Calculations on CsClF in No. 139 with GGA-PBEsol (remark: doubtful) yield a direction-averaged hole mass mh (harmonic mean) of 4.348 m_0.

With r²SCAN, we obtain for GdY3Lu4O12 in Pm a direction-averaged hole mass mh (harmonic mean) of 1.043 m_0 and a max. atomic spin moment ms of 6.915 Bohr magnetons.